{"formula": "Nb5Se4", "sg": "I4/m", "xc": "MACE-MPA-0 (machine-learned potential)", "E_f [eV/atom]": -0.72}
{"formula": "InGa3As2Sb2", "sg": "Cm", "xc": "r2SCAN", "E_f [eV/atom]": -0.27}
{"formula": "Cu2ZrTe3", "sg": "C2/m", "xc": "r2SCAN", "E_f [eV/atom]": -0.61}
{"formula": "Y2Pt10Al3Ga", "sg": "Amm2", "xc": "PET-OMAD-S (machine-learned potential)", "E_f [eV/atom]": -1.00}
{"formula": "CaRhGeSi2", "sg": "I4mm", "xc": "PET-OMAD-S (machine-learned potential)", "E_f [eV/atom]": -0.67}
{"formula": "ordered AgSe0.5S1.5", "sg": "Cc", "xc": "PET-MAD-S 1.6 (machine-learned potential)", "E_f [eV/atom]": -0.05}
{"formula": "1T-niobium ditelluride", "xc": "r2SCAN+D3(BJ)", "E_f [eV/atom]": -0.50}
{"formula": "NaGeSb", "sg": "P63mc", "xc": "r2SCAN", "remark": "doubtful: it includes the strain energy of another functional's geometry", "E_f [eV/atom]": -0.25}
{"formula": "Zr3Pt3Zn2Ga", "sg": "Amm2", "xc": "SG4", "remark": "doubtful: it includes the strain energy of another functional's geometry", "E_f [eV/atom]": -0.88}
{"formula": "Ba2AlBiO6", "sg": "Fm-3m", "xc": "HSE06", "E_f [eV/atom]": -2.29}
{"formula": "Cs3RbIr2Cl2Br10", "sg": "Pmm2", "xc": "LDA", "remark": "doubtful: it includes the strain energy of another functional's geometry", "E_f [eV/atom]": -1.38}
{"formula": "cesium tetrafluoroarsenate(III) (CsAsF4)", "sg": "C2", "xc": "r2SCAN", "E_f [eV/atom]": -2.58}
{"formula": "ordered Ba0.5Sr0.25Ca0.25", "sg": "R3m", "xc": "rev-vdW-DF2", "remark": "doubtful: it includes the strain energy of another functional's geometry", "E_f [eV/atom]": 0.02}
{"formula": "SnPtTe3S", "sg": "P1", "xc": "rev-vdW-DF2", "E_f [eV/atom]": -0.28}
{"formula": "ScGa2AlO6", "sg": "C2/c", "xc": "r2SCAN+rVV10", "E_f [eV/atom]": -2.86}
{"formula": "MgZn2S2Te", "sg": "Imm2", "xc": "LDA", "remark": "doubtful: it includes the strain energy of another functional's geometry", "E_f [eV/atom]": -0.77}
{"formula": "Cs2VCl4Br2", "sg": "I4/mmm", "xc": "PBEsol", "E_f [eV/atom]": -1.59}
{"formula": "YScGa", "sg": "Pnma", "xc": "r2SCAN+SOC", "E_f [eV/atom]": -0.56}
{"formula": "Li2H8AsPC2O6", "sg": "P21", "xc": "MACE-MPA-0+D3(BJ) (machine-learned potential)", "E_f [eV/atom]": -1.25}
{"formula": "In4Al4Se7S", "sg": "Pm", "xc": "LAK", "remark": "doubtful: it includes the strain energy of another functional's geometry", "E_f [eV/atom]": -0.76}
{"formula": "MgY2S3", "sg": "I4/mmm", "xc": "r2SCAN", "E_f [eV/atom]": -2.05}
{"formula": "Cr8Ru5", "sg": "R-3m", "xc": "PBEsol", "E_f [eV/atom]": 0.10}
{"formula": "V4TiNbGa4", "sg": "P4/m", "xc": "PET-MAD-S 1.6 (machine-learned potential)", "E_f [eV/atom]": -0.28}
{"formula": "cobalt(II) selenide (CoSe)", "sg": "R-3m", "xc": "LDA", "remark": "doubtful: it includes the strain energy of another functional's geometry", "E_f [eV/atom]": -0.26, "experimental value": "CoSe (P63/mmc): formation enthalpy = -14.6 kcal/mol, or -0.317 eV/atom (298 K)"}
{"formula": "MnNi3Te4", "sg": "P-43m", "xc": "r2SCAN", "remark": "not the ground state", "E_f [eV/atom]": -0.21}
{"formula": "CaZrP", "sg": "P4/nmm", "xc": "r2SCAN+SOC", "remark": "doubtful: it includes the strain energy of another functional's geometry", "E_f [eV/atom]": -1.07}
{"formula": "Hf3TiS2Se6", "sg": "C2/m", "case": "isolated sheet, 1 layer", "xc": "r2SCAN", "remark": "doubtful: it includes the strain energy of another functional's geometry", "E_f [eV/atom]": -1.53}
{"formula": "Zr6RuIn2", "sg": "P-62m", "xc": "HSE06", "E_f [eV/atom]": -0.37}
{"formula": "L10 PtHg", "xc": "r2SCAN+rVV10", "E_f [eV/atom]": -0.04}
{"formula": "RaN2", "sg": "C2/c", "xc": "r2SCAN", "E_f [eV/atom]": -0.55}
{"formula": "Ga12TeSe5S4", "sg": "P2/m", "xc": "PBEsol", "E_f [eV/atom]": -0.38}
{"formula": "Y3ZnN", "sg": "Cmcm", "xc": "SevenNet-0 (machine-learned potential)", "E_f [eV/atom]": -0.86}